Calculated properties

decomposition of surface-bound BHN(CH3)2 to surface-bound BN(CH3)2 and hydrogen adatom on Mo(111) by r2SCAN+rVV10//rev-vdW-DF2 (remark: not checked against measurements) → reaction energy for separately adsorbed reactants and products -0.16 eV
the reaction Si(CH3)3* → Si(CH3)2* + CH3* on W(110) by optB88-vdW//rev-vdW-DF2 (remark: not checked against measurements) → reaction energy for separately adsorbed reactants and products -0.41 eV
reaction Pt(CH3C(O)CHC(CH2)O)* → Pt* + CH3C(O)CHC(CH2)O* on Si-terminated PtSi(011) (axes b < a < c) by r2SCAN+rVV10//rev-vdW-DF2 (remark: this method puts whole depositions too far uphill) → reaction energy for separately adsorbed reactants and products -0.14 eV
loss of one I atom from adsorbed IrI2 to the Al/Ir-terminated IrAl(110) surface, leaving IrI* and I* by optB88-vdW//rev-vdW-DF2 (remark: this method puts whole depositions too far uphill) → reaction energy for separately adsorbed reactants and products 0.40 eV
a-HfO2 (6.7 OH/nm²), reaction Hf(NEtMe)4 → HfC12H32N4(H)* (in which the surface's O-H bond parts, with what it took from the surface in brackets; Hf(NEtMe)4 = tetrakis(ethylmethylamido)hafnium) at a full inhibitor layer of (dimethylamino)trimethylsilane (bound by SiMe3(NMe2) + H* → SiC3H9* + C2H7N; 2.5 per nm²), less one molecule per cell,, in-plane cell area 1.19 nm² by ωB97M-V//r2SCAN+rVV10 (remark: not checked against measurements; a product has no bond to the surface, and might desorb; one patch of a glass that a learned potential made) → adsorbed-product state energy with respect to the isolated reactants -1.12 eV
the reaction H2O* + O* → 2 OH* on Ni(111) by rev-vdW-DF2 (remark: not checked against measurements) → reaction energy for separately adsorbed reactants and products -0.25 eV
Ta(CH2)_ads → Ta_ads + CH2_ads step on the Al-terminated Al3Ta(110) surface by r2SCAN+rVV10//rev-vdW-DF2 (remark: this method puts whole depositions too far uphill) → reaction energy for separately adsorbed reactants and products 0.83 eV
Ta(110) with a terrace Cl coverage of 4.9 nm⁻², etch step *TaCl4 + *Cl → TaCl5(g) (the Ta is an adatom, and takes Cl from the terrace), 1.23 nm² slab cell by rev-vdW-DF2//r2SCAN+rVV10 (remark: not checked against measurements; its electronic state is in doubt) → reaction energy to the adsorbed product in its lowest form found 0.89 eV, desorption energy of the gaseous product from its lowest adsorbed form found 3.73 eV
a-SiO2 (4.1 OH/nm²), reaction O-[C3H9Si]* + Hf(OiPr)4 → O-Hf(OiPr)3* + [C3H9Si]OiPr (Hf(OiPr)4 = tetraisopropoxohafnium) at a full inhibitor layer of (dimethylamino)trimethylsilane (bound by SiMe3(NMe2) + H* → SiC3H9* + C2H7N; 2.8 per nm²), in-plane cell area 1.45 nm² by rev-vdW-DF2//r2SCAN+rVV10 (remark: not checked against measurements; one patch of a glass that a learned potential made; the slab has a lower form) → adsorbed-product state energy with respect to the isolated reactants -0.55 eV
loss of one F atom from adsorbed Ti(NH3)F3 to the N/Ti-terminated TiN(100) surface, leaving Ti(NH3)F2* and F* by rev-vdW-DF2 (remark: this method puts whole depositions too far uphill) → reaction energy for separately adsorbed reactants and products 0.72 eV
bare copper(111), reaction Ru(EtCp)2 → C14H17Ru* + H* (by C-H scission; Ru(EtCp)2 = bis(ethylcyclopentadienyl)ruthenium) at a full inhibitor layer of butylphosphonic acid (bound by BuPO3H2 → PC4H10O3* + ½ H2; 5.4 per nm²), less one molecule per cell,, in-plane cell area 1.48 nm² by rev-vdW-DF2//r2SCAN+rVV10 (remark: not checked against measurements; the inhibitors move aside, over an unknown barrier; the reference layer relaxed to a lower form) → adsorbed-product state energy with respect to the isolated reactants 2.25 eV
bare Ru(0001), reaction Ru(EtCp)2 → C14H17Ru* + H* (by C-H scission; Ru(EtCp)2 = bis(ethylcyclopentadienyl)ruthenium) at a full inhibitor layer of benzenethiol (bound by PhSH → C6H5* + S* + ½ H2; 1.9 per nm²), 1.57 nm² cell by optB88-vdW//r2SCAN+rVV10 (remark: not checked against measurements; the inhibitors move aside, over an unknown barrier) → adsorbed-product state energy with respect to the isolated reactants 0.39 eV
reaction AlH(dmap)* → Al(dmap)* + H* on Al-terminated θ-CuAl2(001), dmap: 1-dimethylamino-2-propoxide by RPBE//rev-vdW-DF2 (remark: this method puts whole depositions too far uphill) → reaction energy for separately adsorbed reactants and products 0.29 eV
SiHCH3* → CH3* + SiH* on the Si-terminated (10-11) surface of hexagonal MoSi2 by RPBE//rev-vdW-DF2 (remark: not checked against measurements) → reaction energy for separately adsorbed reactants and products -0.23 eV
*SiCl3 → *SiCl2 + *Cl on Mo3Si(110) (Si-terminated) by r2SCAN+rVV10//rev-vdW-DF2 (remark: not checked against measurements) → reaction energy for separately adsorbed reactants and products 0.09 eV
the reaction CHNC(CH3)NC* → CNC(CH3)NC* + H* on Rh(111) by optB88-vdW//rev-vdW-DF2 (remark: not checked against measurements) → reaction energy for separately adsorbed reactants and products -0.28 eV
elementary step Ta(CH3)3Cl2* + SiCl3* → Ta(CH3)3Cl* + SiCl4* on Si-terminated TaSi2(10-12) by rev-vdW-DF2 (remark: this method puts whole depositions too far uphill) → reaction energy for separately adsorbed reactants and products 0.93 eV
*CH2 → *CH + *H on NiSi2(111) (Si-terminated) by r2SCAN+rVV10//rev-vdW-DF2 (remark: not checked against measurements) → reaction energy for separately adsorbed reactants and products 0.57 eV
amorphous SiO2 with one OH group to six Si (modelled as Si36O75H6), reaction Si-OH + H2 → Si-H + H2O of one molecule with one Si-OH bond, at one 1.62 Å bond picked for a low transition state, with the attacked Si bonded to 4 O, and the leaving O to 1 H and 1 Si at an angle of 118° to the bond by PBE0-D3(BJ) on r2SCAN+rVV10 geometries (remark: the same calculation in r2SCAN+rVV10 missed its lab check on reaction energies; the glass is a bond-switching model) → overall reaction energy from the separated molecule and glass to the reacted glass and gaseous by-product (negative if exothermic) 1.05 eV
reaction cyclo[CH2CH2CH2CH2CH2CH2]* → cyclo[CH2CH2CH2CH2CH2CH]* + H* on Si-terminated TiSi(210) (axes b < c < a) by rev-vdW-DF2 (remark: not checked against measurements) → reaction energy for separately adsorbed reactants and products 0.41 eV
CuCl (110) surface, ligand transfer Cl* + Hacac → acac* + HCl, which hands acac to a top Cu atom (originally bonded to 3 Cl), 1.60 nm² slab cell by ωB97M-V//r2SCAN+rVV10 (remark: not checked against measurements; the product has a lower form; the whole slab distorted, so it may not be the real surface) → energy of the separated products relative to the separated reactants 1.51 eV, desorption energy of the gaseous reaction product 0.33 eV
a-Al2O3 (7.2 OH/nm²), reaction O-[C4H12NSi]* + MoO2Br2 → O-MoOBr2(O[C4H12NSi])* at a full inhibitor layer of bis(dimethylamino)dimethylsilane (bound by SiMe2(NMe2)2 + H* → SiC4H12N* + C2H7N; 1.8 per nm²), in-plane cell area 1.11 nm² by rev-vdW-DF2//r2SCAN+rVV10 (remark: not checked against measurements; one patch of a glass that a learned potential made; the slab has a lower form) → adsorbed-product state energy with respect to the isolated reactants -0.64 eV
surface reaction of acac ligands with adsorbed CH3CH2OH to adsorbed Hacac and CH3CH2O on Co(0001), Hacac: acetylacetone (enol), acac: acetylacetonate by optB88-vdW//rev-vdW-DF2 (remark: not checked against measurements) → reaction energy for separately adsorbed reactants and products -0.14 eV
silicon (100)-(2×1) surface passivated with one OH and one H per dimer, OH groups in a line on one side of the dimer row, reaction O-H* + O-SiH2Cl* → (O)2SiH2* + HCl (later ligand exchange; following O-H* + SiH2Cl2 → O-SiH2Cl* + HCl; the grafted Si is bonded to one O of the surface), in-plane supercell area 1.18 nm² by ωB97M-V//r2SCAN+rVV10 with a CCSD(T) cluster correction (remark: not checked against measurements) → reaction energy with products at infinite separation 0.50 eV, pre-desorption reaction energy (to adsorbed products) 0.20 eV, energy cost of desorbing the gaseous product from the surface 0.29 eV
SiCH3* + H* → CH4* + Si* on the silicon-terminated (111) surface of CoSi2 by optB88-vdW//rev-vdW-DF2 (remark: not checked against measurements) → reaction energy for separately adsorbed reactants and products 0.39 eV
loss of one H atom from adsorbed CH2NH2 to the Hf/N-terminated HfN(100) surface, leaving CH2NH* and H* by r2SCAN+rVV10//rev-vdW-DF2 (remark: not checked against measurements; the program warned about an electronic state) → reaction energy for separately adsorbed reactants and products -0.33 eV
NH3* + Br* reaction yielding NH2* + HBr* on the Si-terminated (021) face of TiSi2 in the C49 structure (axis convention a < c < b) by rev-vdW-DF2 (remark: not checked against measurements) → reaction energy for separately adsorbed reactants and products 0.71 eV
wurtzite-phase ZnO(0001) ALD starting surface with 5.6 bridging hydroxyls (OH) per nm², reaction O-H* + ZnEt2 → O-ZnEt* + C2H6 (first ligand exchange), in-plane supercell area 1.08 nm² by ωB97M-V//r2SCAN+rVV10 (remark: not checked against measurements; other bonds change too; the polar slab has an unscreened field) → reaction energy with both reactants and products at infinite separation -1.36 eV, energy cost of desorbing the gaseous product from the surface 0.44 eV
*Al(C2H5)Cl → *Al(C2H5) + *Cl on RuAl(100) (Al-terminated) by optB88-vdW//rev-vdW-DF2 (remark: this method puts whole depositions too far uphill) → reaction energy for separately adsorbed reactants and products 0.44 eV
reaction Ti(N(CH3)2)3* → Ti(N(CH3)2)2* + N(CH3)2* on Al-terminated γ-TiAl(110) by RPBE//rev-vdW-DF2 (remark: this method puts whole depositions too far uphill; may include the slab's own magnetism) → reaction energy for separately adsorbed reactants and products -0.04 eV
reaction Ir(EtCp)(chd)* + O* → Ir(cyclo[C(CHCH3)CHCHCHCH])(chd)* + OH* on Ir(211), chd: 1,3-cyclohexadiene by RPBE//rev-vdW-DF2 (remark: this method puts whole depositions too far uphill) → reaction energy for separately adsorbed reactants and products -0.82 eV
a-Si3N4 with chemisorbed MoO2Br (NH2: 4.3 nm⁻², NH: 4.3 nm⁻², formed via N-H* + MoO2Br2 → N-MoO2Br* + HBr), reaction MoO2Br* + H2 → MoHOBr(OH)*, in-plane cell area 1.16 nm² by HSE06-D3(BJ)//r2SCAN+rVV10 (remark: not checked against measurements; its edge-sharing tetrahedra may be unusually reactive; one patch of a glass that a learned potential made; the precursor's own reaction is doubtful; the slab has a lower form) → adsorbed-product state energy with respect to the isolated reactants 0.55 eV